1. bare surface of noncrystalline Al2O3, etch step Cl2(g) → Cl (on 1 Al) + Cl (on 1 O), with the surface's Al-O formed (Cl2 breaking its Cl-Cl bond), in-plane cell area of 1.11 nm²: transition-state theory on rev-vdW-DF2//r2SCAN+rVV10 (remark: not checked against measurements; one patch of a glass that a learned potential made) log10 of the rate of crossing the barrier in s⁻¹ (from the gas at 1 Torr, per free site, 250 °C) 1.6, log10 of the rate of crossing the barrier in s⁻¹ (from the gas at 1 Torr, per free site, 600 °C) 1.9, log10 of the rate constant of crossing the barrier in s⁻¹ (from the adsorbed state, 25 °C) 1.2, log10 of the rate constant of crossing the barrier in s⁻¹ (from the adsorbed state, 250 °C) 6.0, log10 of the rate constant of crossing the barrier in s⁻¹ (from the adsorbed state, 600 °C) 8.5
2. silicon dangling bond back-bonded to three N atoms with an F atom added, near the interface of Si3N4 on the polar faces of Al0.25Ga0.75N, depth 5.1 Å in a-Si3N4 from interface 2 with the N face (000-1) of Al0.25Ga0.75N: HSE06 (remark: one site in one model; the site was built around H, so may be tight; a lower structure may be missing; not checked against measurements) binding energy (positive if bound) relative to interstitial F 4.7 Å into the amorphous Si3N4 (Fermi level at the VBM of Al0.25Ga0.75N) 3.83 eV, binding energy (positive if bound) relative to interstitial F 4.7 Å into the amorphous Si3N4 (Fermi level at mid-gap of Al0.25Ga0.75N) 3.82 eV, binding energy (positive if bound) relative to interstitial F 4.7 Å into the amorphous Si3N4 (Fermi level at the CBM of Al0.25Ga0.75N) 1.41 eV
3. clean C54 TiSi2(001) surface, N atom (bonded to C and W, and to Ti of the surface) of intact adsorbed W(NtBu)2(NMe2)2, 0.64 nm⁻² coverage: r2SCAN ΔSCF on r2SCAN+rVV10 geometries (remark: not checked against measurements; the thin slab distorts; the surface is metastable, as it has a lower form; partly dissociated, with a bond stretched by over 18%; a bond of the surface opens) core-level N 1s binding-energy shift (relative to N bonded to C and W in gaseous W(NtBu)2(NMe2)2, after adding the adsorbate-free surface's work function) -1.95 eV, initial-state part of the N 1s shift (relative to N bonded to C and W in gaseous W(NtBu)2(NMe2)2, after adding the adsorbate-free surface's work function) 0.31 eV, final-state (screening) part of the N 1s shift (relative to N bonded to C and W in gaseous W(NtBu)2(NMe2)2, after adding the adsorbate-free surface's work function) -2.26 eV
4. bare monoclinic-phase HfO2 (001) substrate, surface Hf atom (bonded to 6 O, and to F of the adsorbate; 1.0 Å below the adsorbate-free surface's top heavy atom) beside reacted ClF3 (split into ClF (on O) and 2 × F (on Hf)), 0.95 nm⁻² coverage: PBEsol ΔSCF on r2SCAN+rVV10 geometries (remark: its lab check passed, but had no case like this; the surface is metastable, as it has a lower form; other products may be lower; less sure for a transition metal in a compound) core-level Hf 4f7/2 binding-energy shift (relative to the substrate's own line) -0.01 eV
5. wurtzite GaN (space group P6_3mc, hexagonal), indium replacing gallium adjacent to interstitial hydrogen, most stable geometry for each charge state: HSE06 (remark: not checked against measurements) relaxation volume (charge -1, Fermi level at the valence band top) 11.1 Å³, relaxation volume (charge -1, Fermi level at the conduction band bottom) 5.0 Å³, slope of the formation energy with tensile biaxial strain in the (001) plane (charge -1, Fermi level at the valence band top) -157 meV/%, slope of the formation energy with tensile strain under uniaxial stress along [100] (charge -1, Fermi level at the valence band top, minimum over orientations) -56 meV/%, slope of the formation energy with tensile strain under uniaxial stress along [100] (charge -1, Fermi level at the valence band top, maximum over orientations) -48 meV/%
6. zinc-blende InP (space group F-43m, cubic), indium-on-phosphorus antisite defect, N↑ − N↓ equivalent to 3 μB at q = +1 and 2 μB at q = 0: r²SCAN (remark: from an extrapolated curve; such barriers missed their lab check, and real ones can be far lower) classical capture barrier from the configuration-coordinate curves (electron capture at charge +1) 0.11 eV
7. Ni (space group Fm-3m, cubic), unsupported nanowire of diameter 0.56 nm with its axis along [111], made, 14-atom repeat unit: r2SCAN on rescaled PBEsol geometries (remark: a lower magnetic state may have been missed) density of states at the Fermi level 0.782 states/(eV atom)
8. Si-O bond-breaking step in wet etching of low-k SiCOH (modeled by the Si(CH3)F2-OSiH3 cluster) by aqueous OH⁻, associative pathway, 3 additional explicit waters, etchant concentration 1 mol/L: ωB97M-V/C-PCM//B3LYP-D4 (remark: this method missed its lab check) Gibbs energy of the reactant complex relative to the separated reactants (25 °C) 45.4 kJ/mol, Gibbs energy of the first transition state relative to the separated reactants (Si-O forms and H transfer, 25 °C) 40.4 kJ/mol, Gibbs energy of the intermediate relative to the separated reactants (adduct, 25 °C) -30.8 kJ/mol, Gibbs energy of the second transition state relative to the separated reactants (Si-O breaks, 25 °C) 15.5 kJ/mol, Gibbs energy of the product complex relative to the separated reactants (25 °C) -18.4 kJ/mol